formula  symmetry  case  functional  remark  result
AgCu2PS4  Pmn21  -  an optimally tuned hybrid with spin-orbit coupling  -  calculated band gap 2.64 eV
InZr3N2  P63/mmc  -  HSE06  -  calculated band gap 0.00 eV
SrCa2CdO4  Cmmm  (010) surface  r2SCAN+rVV10  -  depth of the conduction band minimum below the vacuum level in semilocal DFT 1.08 eV; semilocal IP 4.25 eV
Mo5B3  I4/mcm, No. 140  Mg at an interstitial site  r²SCAN  -  change in total magnetic moment of the cell on adding one Mg atom 0.00 μ_B
NaGe3SbTe5  R3m, No. 160  (10-14) surface  r2SCAN+rVV10  may be polar  surface energy 0.43 J/m²
Zr5Sn3O  P63/mcm  (10-10) surface, slab: large  r²SCAN  -  DFT-r2SCAN adsorption energy of atomic fluorine -2.418 eV
MgZr3O  Cmcm, No. 63  F at an interstitial site  r²SCAN  -  F binding energy (one added atom) 4.08 eV; V(host + one F atom) − V(host) 4.7 Å3; change in total magnetic moment of the cell on adding one F atom 0.00 μ_B
CsSbO3  R-3, No. 148  -  r2SCAN+rVV10  -  bulk modulus K 48 GPa